{"formula": "Cs1 N1 O4 P2", "sg": "Cm", "xc": "r2SCAN", "density [g/cm³]": 3.47, "energy above competing phases [meV/atom]": 9, "cohesive energy [eV/atom]": 4.96}
{"formula": "Br1 Se2", "sg": "Cm", "xc": "r2SCAN+rVV10", "theoretical least direct gap [eV]": 1.20}
{"formula": "As2 K1 Te1", "sg": "P2₁/m", "xc": "r2SCANh", "theoretical least direct gap [eV]": 1.73, "theoretical band gap with spin-orbit coupling [eV]": 1.56, "density [g/cm³]": 4.00}
{"formula": "lithium yttrium molybdate", "sg": "P1̄", "xc": "r2SCAN", "formation energy [eV/atom]": -2.60}
{"formula": "BaRuOsO6", "sg": "P312", "xc": "r2SCAN", "volume [Å³/atom]": 15.1}
{"formula": "Ga3 La1 Ni1", "sg": "I4mm", "xc": "r2SCAN", "bulk modulus [GPa]": 92}
{"formula": "vacancy-ordered double perovskite Cs2PtBr6", "sg": "Fm-3m", "xc": "HSE06, on r2SCAN+rVV10's cells", "HSE06 gap's slope with pressure [meV per GPa]": -151.2}
{"formula": "tin(IV) fluoride", "sg": "Fdd2", "xc": "r2SCAN+rVV10", "magnetic moment [μB/atom]": 0.00}
{"formula": "In2 O6 Rb1 Sb1", "sg": "P1", "xc": "HSE06", "theoretical least direct gap [eV]": 4.10}
{"formula": "barium hexafluoronickelate(IV)", "sg": "R3̄", "xc": "r2SCAN+rVV10", "formation energy [eV/atom]": -2.83}
{"formula": "Dy4 Se7", "sg": "P4̄m2", "xc": "r2SCAN", "formation energy [eV/atom]": -1.95}
{"formula": "Gd2 Li1 Os1", "sg": "Fm3̄m", "xc": "r2SCAN", "largest atomic moment [μB]": 7.17, "magnetisation [T]": 2.01, "size of the spin polarisation at Fermi level [%]": 45, "lead of parallel spins over the best other order [meV per magnetic atom]": 11}
{"formula": "Cr1 Li1 O4 Si1", "sg": "Cmcm", "xc": "r2SCAN+U", "largest atomic moment [μB]": 2.42, "magnetisation [T]": 0.00, "lead of parallel spins over the best other order [meV per magnetic atom]": -13}
{"formula": "tetragonal ruthenium sesquisilicide", "xc": "r2SCAN", "magnetic moment [μB/atom]": 0.00}
{"formula": "Ac2NiCoO6", "sg": "C2/m", "case": "transition: Curie", "xc": "r2SCAN linear response, mean field", "mean-field Curie temperature by linear response [K]": 539}
{"formula": "Co2 Mn1 Zn2", "sg": "P4₁2₁2", "xc": "r2SCAN", "density [g/cm³]": 7.97, "cohesive energy [eV/atom]": 3.22, "states at Fermi level [per eV per atom]": 0.37}